Calculated properties

At the PBEsol ΔSCF on r2SCAN+rVV10 geometries level, a surface Al atom (bonded to 5 O; 1.5 Å below the adsorbate-free surface's top heavy atom; one of 2 alike) beside reacted WCl6 (split into Cl5OW (with O from the slab, on Al) and Cl (on Al)) on bare alpha-Al2O3 (0001) (coverage 0.73 per nm²) (remark: its lab check passed, but had no case like this; other products may be lower) shows a ΔE_B(Al 2p3/2) relative to the substrate line of 0.01 eV.

At the PBEsol ΔSCF on r2SCAN+rVV10 geometries level, an Al atom (bonded to 2 C and Cl, and to O of the surface) of intact adsorbed AlMe2Cl on (10-10)-oriented AlN whose outermost Al atoms each carry one OH and whose outermost N atoms each carry one H (coverage 1.08 per nm²) (remark: not checked against measurements; the surface is metastable, as it has a lower form) shows a ΔBE(Al 2p3/2) vs. Al bonded to 2 C and Cl in AlMe2Cl(g) of -2.58 eV.

According to HSE06 ΔSCF on r2SCAN+rVV10 geometries, an Al atom (in CH3AlCl; bonded to C and Cl, and to 2 Si of the surface) of reacted AlMe2Cl (split into CH3AlCl (on Si) and CH3 (on Si)) on bare Si(111), with adatoms and rest atoms (2×2) (coverage 0.65 per nm²) (remark: not checked against measurements; the real surface's full reconstruction is left out; other products may be lower) has a ΔBE(Al 2p3/2) vs. Al bonded to 2 C and Cl in AlMe2Cl(g) of -2.26 eV.

According to HSE06 ΔSCF on r2SCAN+rVV10 geometries, an Al atom (in CH3Al; bonded to C, and to 3 N of the surface) of reacted AlMe3 (split into CH3Al (on N) and 2 × CH3 (on Si)) on bare β-Si3N4(10-10) (coverage 0.76 per nm²) (remark: not checked against measurements; other products may be lower) has a XPS chemical shift of Al 2p3/2 with respect to Al bound to 3 C in gaseous trimethylaluminium of 0.27 eV.

According to PBEsol ΔSCF on r2SCAN+rVV10 geometries, an Al atom (in C2H6Al; bonded to 2 C, and to 3 Pd of the surface) of the adsorbed product of the step AlMe3 → AlMe2* + Me* on clean Pd(111) surface (coverage 0.95 per nm²) (remark: not checked against measurements; the product may have lower forms) has a core-level Al 2p3/2 binding-energy shift (relative to Al bonded to 3 C in gaseous AlMe3, after adding the adsorbate-free surface's work function) of -1.34 eV.

At the HSE06 ΔSCF on r2SCAN+rVV10 geometries level, an Al atom (in C2H6AlO; bonded to O and C, and to 2 O of the surface) of the adsorbed product of the step O-AlEt2* + H2O → O-AlEt(OH)* + C2H6 (earlier: AlEt3 monomer binds at O-H and loses Et as C2H6) on amorphous Ta2O5 bearing 4.7 OH groups per square nanometer (coverage 0.79 per nm²) (remark: not checked against measurements; one small patch, and a learned potential made the glass; the surface is metastable, as it has a lower form; the product may have lower forms) shows an aluminum 2p3/2 binding energy minus that of aluminum bonded to 3 carbon atoms in gaseous AlEt3 of -1.51 eV.

At the HSE06 ΔSCF on r2SCAN+rVV10 geometries level, an Al atom (in C4H10AlO; bonded to O and C, and to 2 O of the surface) of the adsorbed product of the step O-H* + AlMe2(OiPr) → O-AlMe(OiPr)* + CH4 on hydroxylated anatase TiO2 (001) facet with 4.7 singly coordinated OH groups per nm² (coverage 0.78 per nm²) (remark: not checked against measurements; the real surface's full reconstruction is left out; the product may have lower forms) shows a shift in aluminum 2p3/2 binding energy from that of aluminum bonded to O and 2 C in dimethylaluminium isopropoxide vapour of -0.69 eV.

At the r2SCAN ΔSCF on r2SCAN+rVV10 geometries level, an Al atom (bonded to 3 N, and to Ir of the surface) of intact adsorbed Al(NMe2)3 on clean Ir(111) surface (coverage 0.98 per nm²) (remark: not checked against measurements) shows a core-level Al 2p3/2 binding-energy shift (relative to Al bonded to 3 N in gaseous Al(NMe2)3, after adding the adsorbate-free surface's work function) of -0.65 eV, an initial-state part of the Al 2p3/2 shift (relative to Al bonded to 3 N in gaseous Al(NMe2)3, after adding the adsorbate-free surface's work function) of 1.77 eV and a final-state (screening) part of the Al 2p3/2 shift (relative to Al bonded to 3 N in gaseous Al(NMe2)3, after adding the adsorbate-free surface's work function) of -2.42 eV.

At the PBEsol ΔSCF on r2SCAN+rVV10 geometries level, an Al atom (bonded to C and 2 Cl, and to O of the surface) of intact adsorbed AlMeCl2 on (0001) face of ruthenium with 25% of its hcp hollows filled by oxygen in a 2×2 superstructure (coverage 0.99 per nm²) (remark: not checked against measurements) shows a core-level Al 2p3/2 binding-energy shift (relative to Al bonded to C and 2 Cl in gaseous AlMeCl2, after adding the adsorbate-free surface's work function) of -2.07 eV.

According to r2SCAN ΔSCF on r2SCAN+rVV10 geometries, an Al atom (in CH3AlCl; bonded to C and Cl, and to 2 O of the surface) of reacted AlMe2Cl (split into CH3AlCl (on O) and C2H6 (with CH3 from the slab, with no bond to the surface)) on OCH3-terminated α-cristobalite SiO2(101) (4.9 OCH3/nm²) (coverage 0.61 per nm²) (remark: not checked against measurements; other products may be lower) has a ΔBE(Al 2p3/2) vs. Al bonded to 2 C and Cl in AlMe2Cl(g) of -1.71 eV, an initial-state Al 2p3/2 CLS vs. Al bonded to 2 C and Cl in gas-phase AlMe2Cl of -0.90 eV and a final-state part of the Al 2p3/2 binding-energy shift vs. Al bonded to 2 C and Cl in gas-phase AlMe2Cl of -0.81 eV.

At the r2SCAN ΔSCF on r2SCAN+rVV10 geometries level, a surface Al atom (bonded to 6 Ru and 3 Al, and to Ni of the adsorbate; 0.1 Å below the adsorbate-free surface's top heavy atom; one of 2 alike) beside intact adsorbed NiCp2 on bare RuAl (110) substrate (coverage 1.00 per nm²) (remark: its lab check passed, but had no case like this; partly dissociated, with a bond stretched by over 18%) shows a ΔE_B(Al 2p3/2) relative to the substrate line of -0.01 eV, an initial-state term of ΔE_B(Al 2p3/2) relative to the substrate line of 0.16 eV and a final-state term of ΔE_B(Al 2p3/2) relative to the substrate peak of -0.17 eV.

According to PBEsol ΔSCF on r2SCAN+rVV10 geometries, an Al atom (bonded to O and 2 C, and to N of the surface) of intact adsorbed AlMe2(OiPr) on uncovered, distorted (100) face of TaN in its cubic phase (coverage 0.65 per nm²) (remark: not checked against measurements; the thin slab distorts; the surface is metastable, as it has a lower form; the slab is probably too thin, so it may be 0.4 eV off) has a core-level Al 2p3/2 binding-energy shift (relative to Al bonded to O and 2 C in gaseous AlMe2(OiPr), after adding the adsorbate-free surface's work function) of -2.01 eV.